Calculated properties

According to r²SCAN+rVV10, a shorted capacitor of wurtzite AlN (0001) between O-ended IrO2(101) electrodes (8 cation planes thick, rutile IrO2 strained to fit the film, single domain, at the interface that the polarization points away from) (remark: not checked against measurements; an electrode reconstructed; an interface reacted) has an areal density of contacts between aluminum in the film and oxygen in the electrode of 16.0 per nm², a length of the shortest contact between aluminum in the film and oxygen in the electrode of 1.74 Å, an average Al–O contact length (Al in the film, O in the electrode) of 1.84 Å, an areal density of contacts between nitrogen in the film and iridium in the electrode of 14.0 per nm², a length of the shortest contact between nitrogen in the film and iridium in the electrode of 1.86 Å and an average N–Ir contact length (N in the film, Ir in the electrode) of 2.03 Å.

At the r²SCAN+rVV10 level, a shorted MIM capacitor with a wurtzite Al₀.₆₇Sc₀.₃₃N(0001) layer and SrIrO₃(001) electrodes (SrO termination) (8 cation planes thick, ordered alloy with zigzag chains of the rarer cation, cubic perovskite SrIrO3 strained to fit the film, single domain, polarity named as it started, at the interface that the polarization points toward) (remark: not checked against measurements; the electrode is strained by up to 5.1%; the film didn't stay uniform, so its phase and any polarization are only the starting ones; an electrode reconstructed; an interface reacted) shows an areal density of contacts between aluminum in the film and oxygen in the electrode of 4.8 per nm², a length of the shortest contact between aluminum in the film and oxygen in the electrode of 1.74 Å, an average Al–O contact length (Al in the film, O in the electrode) of 1.75 Å, an areal density of contacts between scandium in the film and oxygen in the electrode of 1.2 per nm², a length of the shortest contact between scandium in the film and oxygen in the electrode of 1.89 Å and an average Sc–O contact length (Sc in the film, O in the electrode) of 1.89 Å.

At the r²SCAN+rVV10 level, a shorted MIM capacitor with a wurtzite Al₀.₆₇Sc₀.₃₃N(0001) layer and SrNbO₃(001) electrodes (NbO₂ termination) (8 cation planes thick, ordered alloy with zigzag chains of the rarer cation, cubic perovskite SrNbO3 strained to fit the film, abrupt single-domain model, polarity named as it started, at the interface that the polarization points toward) (remark: not checked against measurements; the film didn't stay uniform, so its phase and any polarization are only the starting ones) shows an areal density of contacts between aluminum in the film and oxygen in the electrode of 4.8 per nm², a length of the shortest contact between aluminum in the film and oxygen in the electrode of 1.86 Å, an average Al–O contact length (Al in the film, O in the electrode) of 1.88 Å, an areal density of contacts between scandium in the film and oxygen in the electrode of 4.8 per nm², a length of the shortest contact between scandium in the film and oxygen in the electrode of 2.19 Å and an average Sc–O contact length (Sc in the film, O in the electrode) of 2.27 Å.